DFT results

RPBE on r2SCAN geometries gives Ta on Zr's site in amorphous Ni50Zr50 (mean over sites) (remark: the same calculation in r2SCAN missed its lab check; a learned potential made the glass; only 1 site gave a value; sites were chosen for an easy hop of the host's atom) an activation energy of the vacancy hop relative to Zr's own (barrier difference less binding) of 0.57 eV.